DFT results

DFT (r2SCAN) predicts that ZrGe (Cmcm, #63) has a modulus of elasticity in shear of 72 GPa and a Young's modulus of 182 GPa. DFT (r2SCAN) gives MnGeO$_{4}$ (P2/c, #13) a mass per unit volume of 5.81 g/cm3, an energy relative to the most stable decomposition products of 35 meV/atom and a cohesive energy per atom of 4.96 eV atom⁻¹.